First-principles data

With rMS-RPBEl, we obtain for a germanium substitutional on carbon (site 4 of 6) in V3NbTa4C8 (Pmm2) (sublattice concentration 1/16) (remark: doubtful: it includes the strain energy of another functional's geometry) a substitution energy of 3.83 eV.
Calculations on a chromium substitutional on silicon in wurtzite-stannite Cu2MgSiS4 (sublattice concentration 1/4) with HSE06 hybrid DFT (remark: doubtful: it includes the strain energy of another functional's geometry) yield a substitution energy of 1.23 eV.
With DFT (PBEsol), we obtain for a copper substitutional on niobium in A15 Nb3Si (sublattice concentration 1/24) a substitution energy of 0.59 eV.
Calculations on Mo substituting for Ta in Ta2VO6 (P42/mnm) (1 in 8) with r²SCAN+rVV10 (remark: not the ground state) yield a substitution energy of 3.35 eV.
Calculations on an iridium substitutional on osmium in OsSbTe (P2_1/c) (sublattice concentration 1/16) with DFT (PBEsol) yield a substitution energy of -0.25 eV.
With HSE06 hybrid DFT, we obtain for a beryllium substitutional on copper in stannite-type SnHgCu2Te4 (sublattice concentration 1/8) (remark: doubtful: it includes the strain energy of another functional's geometry) a substitution energy of 0.50 eV.
Calculations on S substituting for N (next to 1 Mg and 3 Sc) in MgSc6SnN8 (P-42m) (1 in 16) with DFT (PBEsol) yield a substitution energy of 0.46 eV.
Calculations on Zr substituting for Pd in orthorhombic PdSe2 (Pbca) (1 in 8) with r²SCAN+SOC (remark: doubtful: it includes the strain energy of another functional's geometry) yield a substitution energy of -1.84 eV.
With HSE06 hybrid DFT, we obtain for a strontium substitutional on calcium in Ru2CaP2 (I4/mmm) (sublattice concentration 1/5) a substitution energy of 0.29 eV.
Calculations on Mo substituting for As in NaMgAsO4 (I-4) (1 in 5) with DFT-LDA (remark: doubtful: it includes the strain energy of another functional's geometry) yield a substitution energy of -0.69 eV.
Calculations on a cadmium substitutional on gold in alpha-AuTi (sublattice concentration 1/16) with DFT (PBEsol) yield a substitution energy of 0.78 eV.
Calculations on a germanium substitutional on silicon in CdAg2SiS4 (Pmn2_1) (sublattice concentration 1/4) with r2SCAN meta-GGA yield a substitution energy of 1.06 eV.
Calculations on a sulfur substitutional on oxygen in AuLi5O4 (C2/m) (sublattice concentration 1/16) with DFT (PBEsol) yield a substitution energy of 2.45 eV.
Calculations on an indium substitutional on aluminum (site 2 of 2) in Al4Ga4PAs7 (R3) (sublattice concentration 1/8) with r2SCAN meta-GGA yield a substitution energy of 0.46 eV.
With mBEEF, we obtain for a barium substitutional on strontium in SnIn2SrO6 (R3) (sublattice concentration 1/4) (remark: doubtful: it includes the strain energy of another functional's geometry) a substitution energy of 0.51 eV.
With vdW-DF2, we obtain for Cd substituting for Lu in zircon-type LuVO4 (I41/amd) (1 in 8) (remark: doubtful: it includes the strain energy of another functional's geometry) a substitution energy of 9.00 eV.
With r²SCAN+SOC, we obtain for a gallium substitutional on tin in A15 SnMo3 (Pm-3n) (sublattice concentration 1/8) a substitution energy of -0.96 eV.
With DFT (PBEsol), we obtain for an antimony substitutional on tin in SnGe3Se3Te (R3m) (sublattice concentration 1/4) a substitution energy of 1.07 eV.
With optB88-vdW, we obtain for La substituting for Y (5-fold site) in Y5Co2Si (Fmmm) (1 in 20) (remark: doubtful: it includes the strain energy of another functional's geometry) a substitution energy of 0.35 eV.
With DFT (PBEsol), we obtain for a vanadium substitutional on zirconium in Ir6ZrHf (P4/mmm) (sublattice concentration 1/4) a substitution energy of 1.04 eV.
With DFT (PBEsol), we obtain for a manganese substitutional on titanium in titanium diboride (P-3m1) (sublattice concentration 1/18) a substitution energy of 3.12 eV.
Calculations on an iron substitutional on rhodium in RhIr6Ti (Fm-3m) (sublattice concentration 1/4) with DFT (PBEsol) (remark: doubtful) yield a substitution energy of -0.08 eV.
With r2SCAN meta-GGA, we obtain for a zirconium substitutional on hafnium (12-fold site) in VHf6As2 (P31m) (sublattice concentration 1/18) a substitution energy of -0.04 eV.
Calculations on a tungsten substitutional on scandium (15-fold site) in Sc5Si3 (P6_3/mcm) (sublattice concentration 1/30) with r²SCAN+SOC (remark: doubtful: it includes the strain energy of another functional's geometry) yield a substitution energy of 1.98 eV.
With DFT-LDA, we obtain for a bismuth substitutional on phosphorus (site 1 of 4) in black zinc diphosphide (sublattice concentration 1/32) (remark: doubtful: it includes the strain energy of another functional's geometry) a substitution energy of 1.86 eV.
Calculations on an aluminum substitutional on silicon (site 1 of 3) in GeSi5C5Sn (P3) (sublattice concentration 1/15) with HSE06 hybrid DFT (remark: doubtful: it includes the strain energy of another functional's geometry) yield a substitution energy of 1.34 eV.
Calculations on a bismuth substitutional on tin in SnPb3O6 (R-3) (sublattice concentration 1/4) with DFT (PBEsol) yield a substitution energy of 2.23 eV.
With DFT-LDA, we obtain for Mg substituting for Ge in Cr3Ge (Pm-3n) (1 in 8) a substitution energy of 2.58 eV.
With DFT (PBEsol), we obtain for a zinc substitutional on tin (site 3 of 3) in Sn6Fe6Sc (P6/mmm) (sublattice concentration 1/18) a substitution energy of 0.62 eV.
With optB88-vdW, we obtain for a fluorine substitutional on nitrogen in Al6C3N2 (R-3m) (sublattice concentration 1/8) (remark: doubtful: it includes the strain energy of another functional's geometry) a substitution energy of 0.16 eV.
Calculations on Al substituting for Cr in CrSnO2 (P63/mmc) (1 in 8) with r2SCAN meta-GGA yield a substitution energy of -1.84 eV.
Calculations on a cadmium substitutional on aluminum (next to 4 Sb) in Al3In4As2Sb5 (Cm) (sublattice concentration 1/9) with r2SCAN meta-GGA yield a substitution energy of 0.75 eV.